With r2SCAN on r2SCAN+rVV10 geometries, we obtain for a surface Si atom (bonded to O and Si, and to 2 O of the adsorbate; 1.1 Å below the adsorbate-free surface's top heavy atom) beside reacted RuO4 (split into O2Ru (on Ge and Si), O (on Si) and O (on Ge and Si)) on Si0.5Ge0.5(100) with Si–OH and Ge–H on every dimer, alternating sides along the dimer row (adsorbed at a surface density of 0.82 × 10¹⁴ per cm²) (remark: one random arrangement of the alloy; other products may be lower) a ground-state Bader charge of Si of 2.17 e and a Bader charge on Si in the core-hole state, including the charge of the hole of 2.02 e. Calculations on a surface Si atom (bonded to 3 Co and 2 Si, and to I and Hf of the adsorbate; level with the adsorbate-free surface's top heavy atom; one of 2 alike) beside intact adsorbed HfI4 on bare CoSi2(111), ending in a Si-Co-Si trilayer (coverage 0.91 per nm²) with r2SCAN on r2SCAN+rVV10 geometries (remark: at best metastable, as a reacted form is lower) yield a ground-state Bader charge of Si of 0.51 e and a Bader charge on Si in the core-hole state, including the charge of the hole of -0.44 e.